Calculated properties

## single N atom on free-standing monolayer hexagonal BN with a one-ring nanopore of six missing atoms, rimmed by 6 atoms each with one H, where it lands
r2SCAN+rVV10 results
max. harmonic vib. freq. of the guest (frozen host): 697 cm-1
2nd highest harmonic wavenumber of the guest with the sheet frozen: 510 cm-1
3rd highest harmonic wavenumber of the guest with the sheet frozen: 315 cm-1